Simulation summary

According to DFT-HSE06, CaPdNpO6 (space group P-31c) has a calculated minimum vertical gap between the valence and conduction bands of 3.09 eV.
At the DFT-r2SCAN level, Zr₆Mn₇ (space group No. 12) shows a ΔEf of -0.10 eV atom⁻¹.